{"formula": "SnPtS2Se2", "sg": "Pm", "case": "sheet, 1 layer", "xc": "PBE+D3(BJ)", "mean nearest-neighbour distance [Å]": 2.478, "distance between the outermost atomic planes [Å]": 2.934, "unit cell dimension a [Å]": 3.688, "cell length b [Å]": 6.365}
{"formula": "eta-AuSn4(001)", "sg": "Ccce, No. 68", "case": "6.6 Å thick film", "xc": "PBE", "mean nearest-neighbour distance [Å]": 2.742, "slab thickness between the outermost nuclei [Å]": 4.800, "shortest interatomic distance [Å]": 2.725}
{"formula": "MgGeN2 (magnesium germanium nitride)", "sg": "P3m1, No. 156", "case": "(11-20) face, 16.0 Å thick film", "xc": "PBEsol", "mean nearest-neighbour distance [Å]": 1.862, "slab thickness between the outermost nuclei [Å]": 15.01, "shortest interatomic distance [Å]": 1.730}
{"formula": "InGaSbAs(11-20)", "sg": "R3m, No. 160", "case": "8.6 Å thick film", "xc": "PBEsol", "mean nearest-neighbour distance [Å]": 2.538, "slab thickness between the outermost nuclei [Å]": 7.107, "shortest interatomic distance [Å]": 2.423}
{"formula": "ZrSiC2(11-20)", "sg": "P3m1, No. 156", "case": "8.2 Å thick film", "xc": "PBEsol", "remark": "doubtful: the cells may differ in a second way, such as a distortion that only some of them made, so their differences needn't come from the stated change", "mean nearest-neighbour distance [Å]": 1.956, "slab thickness between the outermost nuclei [Å]": 6.716, "shortest interatomic distance [Å]": 1.768}
{"formula": "ScTaC2", "sg": "R-3m", "case": "(11-20) surface, 6.3 Å film", "xc": "PBEsol", "mean nearest-neighbour distance [Å]": 2.090, "slab thickness between the outermost nuclei [Å]": 4.699, "shortest interatomic distance [Å]": 2.026}
{"formula": "HgMgSeTe(11-20)", "sg": "R3m, No. 160", "case": "13.5 Å thick film", "xc": "PBE", "mean nearest-neighbour distance [Å]": 2.669, "slab thickness between the outermost nuclei [Å]": 12.24, "shortest interatomic distance [Å]": 2.552}
{"formula": "Sc2AlN3(001)", "sg": "I4/mmm, No. 139", "case": "6.5 Å thick film", "xc": "PBEsol", "mean nearest-neighbour distance [Å]": 2.048, "slab thickness between the outermost nuclei [Å]": 4.132, "shortest interatomic distance [Å]": 2.030}
{"formula": "Cu2GaAlO4(10-10)", "sg": "P-3m1, No. 164", "case": "7.6 Å thick film", "xc": "PBEsol", "mean nearest-neighbour distance [Å]": 1.860, "slab thickness between the outermost nuclei [Å]": 6.888, "shortest interatomic distance [Å]": 1.827}
{"formula": "3R-MoSe2", "sg": "R3m", "case": "sheet, 1 layer", "xc": "rVV10", "mean nearest-neighbour distance [Å]": 2.568, "distance between the outermost atomic planes [Å]": 3.375, "unit cell dimension a [Å]": 3.352}
{"formula": "TiSiC2", "sg": "P3m1", "case": "(11-20) surface, 8.1 Å film", "xc": "PBEsol", "mean nearest-neighbour distance [Å]": 1.876, "slab thickness between the outermost nuclei [Å]": 6.803, "shortest interatomic distance [Å]": 1.791}
{"formula": "CSi2(110)", "sg": "Imma, No. 74", "case": "11.3 Å thick film", "xc": "PBEsol", "mean nearest-neighbour distance [Å]": 1.798, "slab thickness between the outermost nuclei [Å]": 10.98, "shortest interatomic distance [Å]": 1.503}
{"formula": "Hf2Zr2N3(11-20)", "sg": "R3m, No. 160", "case": "8.0 Å thick film", "xc": "PBE", "mean nearest-neighbour distance [Å]": 2.144, "slab thickness between the outermost nuclei [Å]": 6.559, "shortest interatomic distance [Å]": 2.034}
{"formula": "ZnSnO3 (zinc tin trioxide)", "sg": "C2/m, No. 12", "case": "(100) face, 6.3 Å thick film", "xc": "PBE", "mean nearest-neighbour distance [Å]": 1.979, "slab thickness between the outermost nuclei [Å]": 4.352, "shortest interatomic distance [Å]": 1.949}
{"formula": "CoFe(010)", "sg": "Cmmm, No. 65", "case": "8.0 Å thick film", "xc": "PBEsol", "mean nearest-neighbour distance [Å]": 2.376, "slab thickness between the outermost nuclei [Å]": 6.081, "shortest interatomic distance [Å]": 2.340}
{"formula": "body-centered tetragonal zinc monoxide(100)", "case": "11.0 Å thick film", "xc": "r²SCAN", "mean nearest-neighbour distance [Å]": 1.900, "slab thickness between the outermost nuclei [Å]": 8.818, "shortest interatomic distance [Å]": 1.844}